Computed values

Calculations on CaAu3In3 in Pmmn with DFT-r2SCAN yield a nearest neighbours (Au–In) of 2.70 Å and a nearest neighbours (Ca–Au) of 3.23 Å.
Calculations on V6CN2 in P42/mnm with DFT-r2SCAN yield a mean Bader charge (V) of 0.95 e, a mean Bader charge (C) of -2.03 e and a mean Bader charge (N) of -1.85 e.
With DFT-r2SCAN, we obtain for EuGa3(BO3)4 in C2 an other spins edge below the valence band top of 0.13 eV and an other spins edge above the conduction band bottom of 3.95 eV.
Calculations on Pt9AgIn2 in P4/mmm with DFT-r2SCAN yield a mean Bader charge (Pt) of -0.30 e, a mean Bader charge (Ag) of 0.34 e and a mean Bader charge (In) of 1.17 e.
With r2SCAN+U, we obtain for Ra2GdCu2CoO7 in Pmmm a quadrupole coupling size (Co) of 123 MHz and a highest NQR line (Co) of 25.7 MHz.
With DFT-r2SCAN, we obtain for Zr6Fe7 in R-3m a net moment of 0.00 μB per atom.
Calculations on YPd6Cu6 in Immm with DFT-r2SCAN yield an energy of formation of -0.35 eV per atom.
Calculations on La2NiCu2 in C2/m with DFT-r2SCAN yield a volume of 21.9 Å³ per atom.
With r2SCAN+rVV10, we obtain for vacancy-ordered double perovskite Cs2TeBr6 in Fm-3m a band centre from the valence band top (filled shells, Br 4p) of -1.65 eV.
Calculations on BaAg2O4 in I41/a with DFT-r2SCAN yield an electron density of states mass of 10 m_e, an effective density of conduction states at 300 K of 8.4e+20 per cm³, a distance to the next conduction band of 0.09 eV, a hole mass of 5.7 m_e, a hole density of states mass of 13 m_e and an effective density of valence states at 300 K of 1.2e+21 per cm³.
With r2SCAN+rVV10, we obtain for C6H5IO in P212121 a mean Bader charge (C) of 0.03 e, a mean Bader charge (H) of 0.19 e, a mean Bader charge (O) of -1.24 e and a mean Bader charge (I) of 0.11 e.
Calculations on La3Co2Ga2 in Immm with DFT-r2SCAN yield a states at the Fermi level per eV per atom of its element (La 5d) of 0.71, a states at the Fermi level per eV per atom of its element (La 4f) of 0.088, a states at the Fermi level per eV per atom of its element (Co 3d) of 0.78, a states at the Fermi level per eV per atom of its element (Ga 4s) of 0.018 and a states at the Fermi level per eV per atom of its element (Ga 4p) of 0.66.
With DFT-r2SCAN, we obtain for Cs4UO5 in I4/m a nearest neighbours (U–O) of 2.00 Å and a nearest neighbours (Cs–O) of 2.79 Å.
Calculations on Cs6AuH3Br2 in C2/m with r2SCAN+rVV10 shifted to the HSE06 gap yield a refractive index at 589 nm (at 44° from a) of 1.82, a refractive index at 589 nm (along b) of 1.84 and a refractive index at 589 nm (at 30° from c) of 1.85.
With DFT-r2SCAN, we obtain for HoRu2SiC in Cmcm an interband ε2 (0.5 eV) of 63, an interband ε2 (0.75 eV) of 36, an interband ε2 (1 eV) of 28, an interband ε2 (1.25 eV) of 21, an interband ε2 (1.5 eV) of 18 and an interband ε2 (2 eV) of 18.
With DFT-r2SCAN, we obtain for Sr3In7Ga4 in C2/m a states at the Fermi level of 0.34 per eV per atom.
With DFT-r2SCAN, we obtain for AuAs2 in C2/c a plasma frequency of 4.50 eV, a rms Fermi velocity of 6.54 ×10⁵ m/s, a resistivity times mean free path of 17.6 ×10⁻¹⁶ Ω m², a lowest plasma frequency of 2.35 eV, a highest plasma frequency of 5.62 eV and a resistivity times mean free path along best axis of 11.9 ×10⁻¹⁶ Ω m².
Calculations on BaMgCuGe2 in I-4m2 with DFT-r2SCAN yield an elastic constant (C11) of 108 GPa, an elastic constant (C12) of 36.0 GPa, an elastic constant (C13) of 36.7 GPa, an elastic constant (C33) of 94.1 GPa, an elastic constant (C44) of 51.6 GPa and an elastic constant (C66) of 38.5 GPa.
With DFT-r2SCAN, we obtain for TiNiPdCu in I-4m2 a states at the Fermi level of 0.43 per eV per atom.
Calculations on Zr4Ga5Al in P4/m with DFT-r2SCAN yield an absorption of a small sphere in water (400 to 700 nm) of 13 μm²/μm³ and an absorption of a small sphere in water (700 to 1350 nm) of 5.2 μm²/μm³.
Calculations on HfCo6Ge6 in P6/mmm with DFT-r2SCAN yield a nearest neighbours (Co–Ge) of 2.40 Å, a nearest neighbours (Ge–Ge) of 2.46 Å and a nearest neighbours (Hf–Ge) of 2.61 Å.
Calculations on Cd3O2S in Cc with DFT-r2SCAN yield a distance to the next valence band of 0.03 eV.
With DFT-r2SCAN, we obtain for Nb2MoCr in P4/mmm an interband ε2 (3 eV) of 24 and an interband ε2 (5 eV) of 17.
Calculations on Ca2AsP in P3m1 with r2SCAN+rVV10 yield an electron mass (in the ab plane) of 2.0 m_e and an electron mass (along c) of 0.066 m_e.
Calculations on orthorhombic Ti3Sn with DFT-r2SCAN yield an electrons per atom (filled shells, Ti 3d) of 3.0, a band centre from the Fermi level (filled shells, Ti 3d) of -1.31 eV, an electrons per atom (filled shells, Sn 5s) of 1.4, a band centre from the Fermi level (filled shells, Sn 5s) of -8.30 eV, an electrons per atom (filled shells, Sn 5p) of 3.3 and a band centre from the Fermi level (filled shells, Sn 5p) of -3.13 eV.
Calculations on Sr2Ca2Cu3GaO9 in Ima2 with DFT-r2SCAN yield a field gradient Vzz (Sr) of -4.08 ×10²¹ V/m², a field gradient's asymmetry (Sr) of 0.47, a quadrupole coupling size (Sr) of 30.1 MHz, a highest NQR line (Sr) of 4.92 MHz, a field gradient Vzz (Ca) of -1.71 ×10²¹ V/m² and a field gradient's asymmetry (Ca) of 0.10.
With DFT-r2SCAN, we obtain for Nb2O5 in C2 a hole mass (at 6° from the normal to the bc plane) of 0.52 m_e, a hole mass (at 6° from c) of 2.3 m_e and a hole mass (along b) of 4.4 m_e.
With DFT-r2SCAN, we obtain for LaScZnGa in F-43m a colour CIELAB (L*) of 79, a colour CIELAB (a*) of 3, a colour CIELAB (b*) of 1 and a colour CIELAB (C*) of 4.
With DFT-r2SCAN, we obtain for Ti3MoNi in Cmcm a width of hyperbolic range of 0.00 eV and a mean interband ε2 from 800 to 2500 nm of 61.
Calculations on K3Cu2NpCl9 in C2/m with r2SCAN+rVV10 yield an energy of formation of -1.80 eV per atom.
Calculations on SrCa3F8 in Pm-3m with DFT-r2SCAN yield an elastic constant (C11) of 158 GPa, an elastic constant (C12) of 48.6 GPa and an elastic constant (C44) of 33.5 GPa.
Calculations on ZnMoO4·H2O in C2/c with DFT-r2SCAN yield a mean Bader charge (Zn) of 1.46 e, a mean Bader charge (Mo) of 2.73 e, a mean Bader charge (O) of -1.09 e and a mean Bader charge (H) of 0.64 e.